{"formula": "BeHg2SSe2", "sg": "Imm2", "xc": "r2SCAN", "mean atomic volume [Å³/atom]": 23.8}
{"formula": "Y2W", "sg": "I4/mmm", "xc": "r2SCAN", "mean atomic volume [Å³/atom]": 26.6}